At the r²SCAN molecular dynamics level, the recoil ejection of OH from the surface of a-HfO2 with OH at 6.7 per 100 Å² (individual trajectory after a 8.147 eV surface-normal kick toward the vacuum on OH as a whole, linked to the slab by 2 O–Hf bonds, its O located 1.41 Å below the uppermost atom, 1.19 nm² cell at 0 K) (remark: a learned potential made the glass) shows a max. displacement in the slab as the OH group gets clear of 0.89 angstrom.
At the r²SCAN molecular dynamics level, the recoil ejection of SiHCl2 from the surface of Si(110), with one H on each top Si atom, then modified (added HCl: 4.8 per nm²) (kick along the outward normal to the group SiHCl2 as a whole, which has 1 Si-Si bond to the surface and whose Si lies 1.91 Å below the highest atom, 1.25 nm² cell at 0 K, one trajectory after a recoil of 4.862 eV) (remark: may be off, as the trajectory didn't conserve energy well) shows a max. displacement in the slab as the SiHCl2 group gets clear of 2.19 angstrom.
According to r²SCAN molecular dynamics, the recoil ejection of SiCl from the surface of Si0.5Ge0.5(100)-(2×1) with one H on each dimer atom, then H replaced by Cl at 3.3 per nm² (single trajectory, E_recoil = 9.558 eV, SiCl kicked collectively along the outward normal, 2 Si–Si + 1 Si–Ge bonds to the surface, Si depth 2.00 Å below the top atom, cell area 1.22 nm², 0 K) has a max. displacement in the slab as the SiCl group gets clear of 0.96 angstrom.
According to r²SCAN molecular dynamics, the recoil ejection of CuH from the surface of initially clean Cu(111) with 1.5 H atoms added per nm² (single trajectory, E_recoil = 4.856 eV, whole-group kick of CuH (shared ligands counted) outward along the surface normal, 9 Cu-Cu + 2 H-Cu anchoring bonds, Cu depth 0.96 Å below the highest atom, 0.66 nm² cell at 0 K) has a max. displacement in the slab as the CuH group gets clear of 0.19 angstrom.
At the r²SCAN molecular dynamics level, the recoil ejection of MoF from the surface of initially clean Mo(100) with 2.5 F atoms added per nm² (single trajectory, E_recoil = 7.908 eV, whole-group kick of MoF (shared ligands counted) outward along the surface normal, 9 Mo-Mo + 1 F-Mo anchoring bonds, Mo depth 1.67 Å below the highest atom, 0.79 nm² cell at 0 K) shows a max. displacement in the slab as the MoF group gets clear of 0.44 angstrom.
At the r²SCAN molecular dynamics level, the recoil ejection of MoCl2 from the surface of monolayer of MoS2 with S replaced by Cl at 2.9 per nm² (collective outward surface-normal recoil of 13.12 eV on MoCl2 with its co-shared ligands, 4 Mo-S and 4 Cl-Mo substrate bonds, Mo 1.90 Å below the highest atom, 1.40 nm² cell, 0 K, one trajectory) shows a max. displacement in the slab as the MoCl2 group gets clear of 3.57 angstrom.
At the r²SCAN molecular dynamics level, the recoil ejection of GaCl3 from the surface of initially bare GaAs(110), then modified (added Cl: 8.9 per nm²) (kick along the outward normal to the group GaCl3 as a whole, which has 1 Ga-Cl bond to the surface and whose Ga lies 1.78 Å below the highest atom, 1.35 nm² cell at 0 K, one trajectory after a recoil of 0.6829 eV) shows a max. displacement in the slab as the GaCl3 group gets clear of 0.78 angstrom.
At the r²SCAN molecular dynamics level, the recoil ejection of WCl from the surface of initially clean W(110) with 3.5 Cl atoms added per nm² (single trajectory, E_recoil = 12.74 eV, whole-group kick of WCl (shared ligands counted) outward along the surface normal, 10 W-W + 2 Cl-W anchoring bonds, W depth 1.91 Å below the highest atom, 0.85 nm² cell at 0 K) shows a max. displacement in the slab as the WCl group gets clear of 0.18 angstrom.